With r²SCAN, with a whole hole, we obtain for TiMnH (titanium manganese hydride) (P4/nmm, no. 129) (element: Mn, hole: whole) a cross-section at the first peak of the Mn K edge with a whole hole of 0.0152 Mb.